Crystal & Case & Theory & Remark & Result \\
\hline
clean tungsten (110) surface & reaction HfCp2Cl2 → Hf(C5H5)2Cl* + Cl* (HfCp2Cl2 = dichlorobis(cyclopentadienyl)hafnium) at a full inhibitor layer of butanethiol (bound by BuSH → C4H9S* + ½ H2; 6.1 per nm²), less one molecule per cell,, 1.48 nm² cell, gas at 10 Pa & transition-state theory on rev-vdW-DF2//r2SCAN+rVV10 & not checked against measurements; from a constrained structure, not a true saddle; its electronic state is in doubt; the reference layer relaxed to a lower form; with estimated vibrations & Arrhenius E_a of the reaction from the adsorbed state at 250 °C 1.54 eV; log k (base 10, k in s⁻¹) for the surface reaction from the adsorbed state at 250 °C -2.9; log10(r_fwd / s⁻¹) per site at 250 °C, reverse reaction neglected -12.1 \\
unpassivated (010)-oriented NiSi (Pnma axes, with b the smallest lattice constant) & reaction Hf(NMe2)4 → Hf(NMe2)3* + NMe2* (with further changes of bonds; Hf(NMe2)4 = tetrakis(dimethylamido)hafnium), 1.13 nm² cell & r2SCAN+rVV10 & this method missed its lab check on barriers; a lower path may exist; crowded by its periodic images; other bonds change too; the slab has a lower form & activation energy from the adsorbed state 1.02 eV; E_TS relative to the separated reactants -2.64 eV \\